crystal & space group & functional & result \\
\hline
Sr$_8$Rh$_3$NbO$_{16}$ & I$\bar{4}$2m & r²SCAN & occupation n_4d per Rh atom 7.0; DOS-weighted average of E − E$_F$ over occupied Rh 4d states -3.18 eV; occupation n_4d per Nb atom 2.7; DOS-weighted average of E − E$_F$ over occupied Nb 4d states -5.10 eV; occupation n_2p per O atom 5.1; DOS-weighted average of E − E$_F$ over occupied O 2p states -3.16 eV \\
AgCrTiS$_4$ & P2/m & r²SCAN & occupation n_3p per S atom 4.7; occupied S 3p band centre relative to the VBM -3.37 eV \\
SrCaHf$_2$O$_6$ & Pmc2$_1$ & r²SCAN & occupation n_5d per Hf atom 1.8; occupied Hf 5d band centre relative to the VBM -2.65 eV; occupation n_2p per O atom 5.1; occupied O 2p band centre relative to the VBM -1.60 eV \\
rubidium rhodizonate & C2/m & r²SCAN & occupation n_4p per Rb atom 6.0; occupied Rb 4p band centre relative to the VBM -9.47 eV; occupation n_2p per C atom 2.0; occupied C 2p band centre relative to the VBM -6.13 eV; occupation n_2p per O atom 4.6; occupied O 2p band centre relative to the VBM -3.81 eV \\